{"compound": "RbCuBeSe2", "space_group": "I-4m2, no. 119", "method": "DFT (r2SCAN)", "formation enthalpy [eV/atom]": -0.82}
{"compound": "CaPtN", "space_group": "P42/mmc, no. 131", "method": "r2SCAN+rVV10", "total magnetic moment per atom [μ_B/atom]": 0.00}
{"compound": "KTaW2O9", "space_group": "Cm, no. 8", "method": "DFT (r2SCAN)", "remark": "without LO-TO splitting", "maximum zone-center phonon frequency (no LO-TO splitting) [cm^-1]": 994}
{"compound": "Mg2InSbO6", "space_group": "R3, no. 146", "method": "DFT (r2SCAN)", "total magnetic moment per atom [μ_B/atom]": 0.00}
{"compound": "delta-WC", "method": "isotropic Eliashberg theory in PBEsol", "isotropic Migdal–Eliashberg critical temperature [K]": 0.0, "experimental value": "WC (cubic, Fm-3m): superconducting temperature 10 K (rapidly cooled from melt)"}
{"compound": "LiZrPtTl", "space_group": "F-43m, no. 216", "method": "r2SCAN+rVV10", "wavenumber of the lowest optical phonon at the Γ point [cm^-1]": 130, "highest phonon frequency at Γ with the non-analytical term correction [cm^-1]": 363}
{"compound": "1T-ZrTe2", "space_group": "P-3m1", "method": "r2SCAN+D4", "width of the spectral range with hyperbolic behavior [eV]": 0.00, "C*": 21, "CIE 1976 lightness (L*)": 66, "a*": 13, "CIELAB yellow-blue coordinate b*": 17, "plasmonic figure of merit −ε′/ε″ at 633 nm": 0.26}
{"compound": "Cd2Sb3I", "space_group": "C2/c, no. 15", "method": "r2SCAN+rVV10", "remark": "without LO-TO splitting", "maximum zone-center phonon frequency (no LO-TO splitting) [cm^-1]": 188}